compound	symmetry	system	method	low-frequency dielectric constant	expt.
Li2TaNbO6	P4mm	-	DFT (PBE)	42.0	-
ZnMgO₂	P4/mmm	+0.75% biaxial strain in the (001) plane	DFT (PBEsol)	17.0	-
3C-GeC	-	-	DFT (PBEsol)	11.0	-
t-HfO₂	-	-	DFT-LDA	45.4	HfO2 (phase not stated): static permittivity = 25 (gate dielectric)